First-principles data

Within transition-state theory on r²SCAN+rVV10 (no better than guessing on published processes), the initial uptake of Co(CO)3(NO) with no inhibitor on bare Cu(111) vs. methylated amorphous SiO2 standing in for SiOCH, σ(Si-CH3) = 2.8 nm⁻², σ(OH) = 1.4 nm⁻² (10 Pa precursor partial pressure) (remark: this method missed its lab check on sticking probabilities; first steps on ideal surfaces, not a film's selectivity; one patch of a glass that a learned potential made; the limits are for a further step that takes 1 s or no time; the slab may have a lower form; this approach missed its lab check on selectivity) is found to have a lower bound on the orders of magnitude by which uptake is faster on Cu(111) than on SiOCH at 250 °C of 12.8, a lower bound on the orders of magnitude by which uptake is faster on Cu(111) than on SiOCH at 350 °C of 10.1 and an upper end of the range of log10(rate on Cu(111) / rate on SiOCH) for uptake at 250 °C of 14.1.